{"formula": "Ba1 K4 O26 Si4 Ta6", "sg": "Amm2", "case": "Si-site Al", "xc": "r2SCAN, against HSE06's band edges", "acceptor level above the VBM [eV]": 0.90, "deepest defect energy level (above the VBM or below the CBM, whichever is closer) [eV]": 0.90}
{"formula": "ordered Hg0.5Cd0.5Se0.5S0.5", "sg": "R3m", "case": "F interstitial defect", "xc": "a hydrogen-like model (on r2SCAN's band mass)", "remark": "a hydrogen-like estimate", "acceptor level above the VBM [eV]": 0.03, "deepest defect energy level (above the VBM or below the CBM, whichever is closer) [eV]": 0.03}
{"formula": "α-PtO2", "sg": "P-3m1", "case": "Pt-site Cr", "xc": "r2SCAN+rVV10, against HSE06's band edges", "acceptor level above the VBM [eV]": 1.44, "deepest defect energy level (above the VBM or below the CBM, whichever is closer) [eV]": 1.44, "defect emission peak energy [eV]": 1.36}
{"formula": "Ca6HfO8", "sg": "Fm-3m", "case": "Na on Ca's site", "xc": "r2SCAN, against HSE06's band edges", "acceptor level above the VBM [eV]": 1.09, "deepest defect energy level (above the VBM or below the CBM, whichever is closer) [eV]": 1.09}
{"formula": "ordered Ba0.25Sr0.75O", "sg": "Pm-3m", "case": "Sr-site Li", "xc": "r2SCAN, against HSE06's band edges", "acceptor level above the VBM [eV]": 0.54, "deepest defect energy level (above the VBM or below the CBM, whichever is closer) [eV]": 0.54}
{"formula": "As4 In2 Mg1 Sn1", "sg": "I-42m", "case": "As-site Si", "xc": "r2SCAN+rVV10, against HSE06's band edges", "acceptor level above the VBM [eV]": 0.26, "deepest defect energy level (above the VBM or below the CBM, whichever is closer) [eV]": 0.26, "defect emission peak energy [eV]": 0.59, "defect capture barrier Eb (classical) [eV]": 1.23}
{"formula": "Cu2 Mg1 S1 Se3 Si1", "sg": "Cm", "case": "Se-site N", "xc": "r2SCAN, against HSE06's band edges", "acceptor level above the VBM [eV]": 0.56, "deepest defect energy level (above the VBM or below the CBM, whichever is closer) [eV]": 0.56}
{"formula": "ordered ZnSe0.75S0.25", "sg": "R3m", "case": "Cl interstitial defect", "xc": "r2SCAN, against HSE06's band edges", "acceptor level above the VBM [eV]": 1.39, "deepest defect energy level (above the VBM or below the CBM, whichever is closer) [eV]": 1.08}
{"formula": "Cu2 In2 Mg1 S5", "sg": "C2221", "case": "Cu antisite on the Mg site", "xc": "a hydrogen-like model (on r2SCAN's band mass)", "remark": "a hydrogen-like estimate", "acceptor level above the VBM [eV]": 0.17, "deepest defect energy level (above the VBM or below the CBM, whichever is closer) [eV]": 0.17}
{"formula": "MgZnSn2As4", "sg": "I-4", "case": "In on Sn's site", "xc": "a hydrogen-like model (on r2SCAN+rVV10's band mass)", "remark": "a hydrogen-like estimate", "acceptor level above the VBM [eV]": 0.02, "deepest defect energy level (above the VBM or below the CBM, whichever is closer) [eV]": 0.02}
{"formula": "Ag1 In1 Mg2 Te4", "sg": "I-42m", "case": "In-site Mn", "xc": "r2SCAN+rVV10, against HSE06's band edges", "acceptor level above the VBM [eV]": 0.25, "deepest defect energy level (above the VBM or below the CBM, whichever is closer) [eV]": 0.25, "defect emission peak energy [eV]": 1.70, "defect capture barrier Eb (classical) [eV]": 7.12}
{"formula": "ordered Cd0.75Zn0.25Te", "sg": "I-42m", "case": "Te-site As", "xc": "r2SCAN+rVV10, against HSE06's band edges", "acceptor level above the VBM [eV]": 0.13, "deepest defect energy level (above the VBM or below the CBM, whichever is closer) [eV]": 0.13}
{"formula": "alpha-Zn2V2O7", "sg": "C2/c", "case": "Sn on V's site", "xc": "r2SCAN, against HSE06's band edges", "acceptor level above the VBM [eV]": 1.38, "deepest defect energy level (above the VBM or below the CBM, whichever is closer) [eV]": 1.38}
{"formula": "wurtzite ZnO", "case": "Zn-site K", "xc": "r2SCAN, against HSE06's band edges", "acceptor level above the VBM [eV]": 0.57, "deepest defect energy level (above the VBM or below the CBM, whichever is closer) [eV]": 0.57, "defect emission peak energy [eV]": 1.57, "defect capture barrier Eb (classical) [eV]": 1.59}
{"formula": "zinc-blende MgTe", "case": "F interstitial defect", "xc": "r2SCAN+rVV10, against HSE06's band edges", "acceptor level above the VBM [eV]": 0.82, "deepest defect energy level (above the VBM or below the CBM, whichever is closer) [eV]": 0.82}
{"formula": "As2 Ge2 Se5", "sg": "P-3m1", "case": "As-site Mg", "xc": "a hydrogen-like model (on r2SCAN+rVV10's band mass)", "remark": "a hydrogen-like estimate", "acceptor level above the VBM [eV]": 0.00, "deepest defect energy level (above the VBM or below the CBM, whichever is closer) [eV]": 0.00}
{"formula": "ordered CdSe0.75S0.25", "sg": "Pmn21", "case": "Se-site Sb", "xc": "r2SCAN+rVV10, against HSE06's band edges", "acceptor level above the VBM [eV]": 0.99, "deepest defect energy level (above the VBM or below the CBM, whichever is closer) [eV]": 0.74, "defect emission peak energy [eV]": 0.40, "defect capture barrier Eb (classical) [eV]": 0.12}
{"formula": "Ba4In2Te2Se5", "sg": "P4/mbm", "case": "Zn on In's site", "xc": "r2SCAN+rVV10, against HSE06's band edges", "acceptor level above the VBM [eV]": 0.36, "deepest defect energy level (above the VBM or below the CBM, whichever is closer) [eV]": 0.36}
{"formula": "ordered AgGaTe1.5S0.5", "sg": "C2", "case": "Te-site Sn", "xc": "r2SCAN+rVV10, against HSE06's band edges", "acceptor level above the VBM [eV]": 0.95, "deepest defect energy level (above the VBM or below the CBM, whichever is closer) [eV]": 0.49}
{"formula": "NiSi64", "sg": "R-3m", "case": "Mg on Si's site", "xc": "r2SCAN, against HSE06's band edges", "acceptor level above the VBM [eV]": 0.12, "deepest defect energy level (above the VBM or below the CBM, whichever is closer) [eV]": 0.12}
{"formula": "C", "sg": "Fd-3m", "case": "substitutional Ga", "xc": "r2SCAN, against HSE06's band edges", "acceptor level above the VBM [eV]": 1.32, "deepest defect energy level (above the VBM or below the CBM, whichever is closer) [eV]": 1.32}
{"formula": "As4 Be1 Cd1 Si2", "sg": "I-4", "case": "Si-site Ti", "xc": "r2SCAN, against HSE06's band edges", "acceptor level above the VBM [eV]": 1.17, "deepest defect energy level (above the VBM or below the CBM, whichever is closer) [eV]": 0.63}
{"formula": "ordered BeSn0.5Ge0.5As2", "sg": "I-4", "case": "Sn-site Fe", "xc": "r2SCAN, against HSE06's band edges", "acceptor level above the VBM [eV]": 0.11, "deepest defect energy level (above the VBM or below the CBM, whichever is closer) [eV]": 0.30}
{"formula": "Al4C2SeS", "sg": "I-4", "case": "Ag on Al's site", "xc": "r2SCAN, against HSE06's band edges", "acceptor level above the VBM [eV]": 1.41, "deepest defect energy level (above the VBM or below the CBM, whichever is closer) [eV]": 0.88, "defect emission peak energy [eV]": 1.13, "defect capture barrier Eb (classical) [eV]": 1.18}
{"formula": "Ag1 Ga1 S5 Zn3", "sg": "P1", "case": "Ga-site Fe", "xc": "r2SCAN, against HSE06's band edges", "acceptor level above the VBM [eV]": 1.64, "deepest defect energy level (above the VBM or below the CBM, whichever is closer) [eV]": 1.21}
{"formula": "O5 Pb3 Ti1", "sg": "P21", "case": "Pb-site Li", "xc": "r2SCAN, against HSE06's band edges", "acceptor level above the VBM [eV]": 0.51, "deepest defect energy level (above the VBM or below the CBM, whichever is closer) [eV]": 0.51, "defect emission peak energy [eV]": 2.25, "defect capture barrier Eb (classical) [eV]": 1.61}
{"formula": "Cd1 P1 Sb1 Sn1", "sg": "Cc", "case": "Cd-site Pt", "xc": "r2SCAN+rVV10, against HSE06's band edges", "acceptor level above the VBM [eV]": 0.11, "deepest defect energy level (above the VBM or below the CBM, whichever is closer) [eV]": 0.11}
{"formula": "Be2 Cd1 Se3", "sg": "Fdd2", "case": "Cl interstitial defect", "xc": "r2SCAN, against HSE06's band edges", "acceptor level above the VBM [eV]": 1.60, "deepest defect energy level (above the VBM or below the CBM, whichever is closer) [eV]": 1.60}
{"formula": "Br1 K1 O2 S1", "sg": "Pmmn", "case": "S-site B", "xc": "r2SCAN+rVV10, against HSE06's band edges", "acceptor level above the VBM [eV]": 0.77, "deepest defect energy level (above the VBM or below the CBM, whichever is closer) [eV]": 0.77, "defect emission peak energy [eV]": 0.61, "defect capture barrier Eb (classical) [eV]": 0.07}
{"formula": "Sc2 Se3", "sg": "Fddd", "case": "Sc-site Sr", "xc": "a hydrogen-like model (on r2SCAN's band mass)", "remark": "a hydrogen-like estimate", "acceptor level above the VBM [eV]": 0.01, "deepest defect energy level (above the VBM or below the CBM, whichever is closer) [eV]": 0.01}
{"formula": "Bi1 Sb7 Te12", "sg": "C2/m", "case": "Bi-site Zn", "xc": "a hydrogen-like model (on r2SCAN+rVV10's band mass)", "remark": "a hydrogen-like estimate", "acceptor level above the VBM [eV]": 0.00, "deepest defect energy level (above the VBM or below the CBM, whichever is closer) [eV]": 0.00}
{"formula": "ordered InSb0.5As0.5", "sg": "P-4m2", "case": "As-site Ge", "xc": "a hydrogen-like model (on r2SCAN+rVV10's band mass)", "remark": "a hydrogen-like estimate", "acceptor level above the VBM [eV]": 0.04, "deepest defect energy level (above the VBM or below the CBM, whichever is closer) [eV]": 0.04}